DFT results

According to rVV10, Ti4Te5S3 in Cm has a formation energy of -0.9 eV per atom.

At the r2SCAN level, Sr2ZrRuO6 in No. 225 shows a formation energy of -2.8 eV per atom.

At the rev-vdW-DF2 level, Zn2In2S2Se3 in No. 164 shows a formation energy of -0.5 eV per atom.

At the MACE-MPA-0 (machine-learned potential) level, Y2Sc3Ga2N7 in No. 107 shows a formation energy of -1.2 eV per atom.

At the RPA@r²SCAN level, SrNiCu4 in No. 187 shows a formation energy of -0.1 eV per atom.

At the PET-OMat-S (machine-learned potential) level, Au3GaTe4 in No. 121 shows a formation energy of -0.2 eV per atom.

According to MS1, CdTe2O5 in No. 15 has a formation energy of -1.1 eV per atom.

According to PBEsol, BaSrLa2N2O2 in No. 160 (R3m site ordering, fraction of unlike pairs = 10%) has a formation energy of -2.0 eV per atom.

At the r2SCAN level, GdAgOSe in P4/nmm shows a formation energy of -2.1 eV per atom.

At the MACE-MPA-0 (machine-learned potential) level, Ta3NbSn2Se12 in No. 1 (remark: doubtful: it relaxed to a cell whose proportions differ from the given one's by over 8%) shows a formation energy of -0.5 eV per atom.

According to TPSS, SrRhO6Br in No. 149 (remark: doubtful: it includes the strain energy of another functional's geometry) has a formation energy of -0.8 eV per atom.

According to HSE06, SnSi3 in No. 115 (remark: doubtful: it includes the strain energy of another functional's geometry) has a formation energy of 0.1 eV per atom.

According to PBEsol, Au2MnSiSe4 in No. 121 has a formation energy of -0.1 eV per atom.

According to PBEsol, Li2PbSnS2Se2 in No. 111 (P2 site ordering, fraction of unlike pairs = 67%) has a formation energy of -0.8 eV per atom.

At the HSE06 level, Au4Cu2Li3 in No. 12 shows a formation energy of -0.3 eV per atom.

At the PBEsol level, HfSiGe2O8 in C2/m (C2/m order with 33% unlike pairs) shows a formation energy of -2.3 eV per atom.

According to HSE06, Nb7Mo in No. 123 has a formation energy of 0.0 eV per atom.

According to PBEsol, CrReO6 in No. 123 has a formation energy of -1.5 eV per atom.

According to HSE06, PbPd6Bi in Amm2 (remark: doubtful: it includes the strain energy of another functional's geometry) has a formation energy of -0.5 eV per atom.

According to PBEsol, LaMoSbO6 in No. 149 has a formation energy of -2.3 eV per atom.

At the WC level, NbPt5Zn2 in No. 139 (remark: doubtful: it includes the strain energy of another functional's geometry) shows a formation energy of -0.7 eV per atom.

According to r2SCAN, V5Sb4 in No. 87 has a formation energy of -0.2 eV per atom.

At the PET-MAD-S 1.6 (machine-learned potential) level, Ag9Cu in No. 47 shows a formation energy of 0.0 eV per atom.

According to PET-MAD-S 1.6 (machine-learned potential), LaZr in Pm-3m has a formation energy of 0.3 eV per atom.

According to r²SCAN+D3(BJ), Ba2TeSeS2 in No. 6 has a formation energy of -1.6 eV per atom.

At the PET-OMat-S (machine-learned potential) level, Ag7Ni3 in No. 12 shows a formation energy of 0.1 eV per atom.

According to MS1, RbMnCl3 in Pm-3m has a formation energy of -1.7 eV per atom. Measurements on RbMnCl3 (hexagonal, hexagonal BaTiO3 type, P63/mmc) find a formation enthalpy of -224.7 kcal/mol (298 K, solution calorimetry).

At the AM05 level, AuHg2InS4 in No. 8 shows a formation energy of -0.2 eV per atom.

At the r2SCAN level, Lu4Sc2RhO12 in No. 1 shows a formation energy of -3.2 eV per atom.

At the HSE06 level, NaCd2AlTe4 in No. 121 shows a formation energy of -0.7 eV per atom.

According to PBEsol, UAgSn in P63/mmc has a formation energy of 0.0 eV per atom.

According to MS-PBEl, ZrRh8 in No. 139 has a formation energy of -0.3 eV per atom.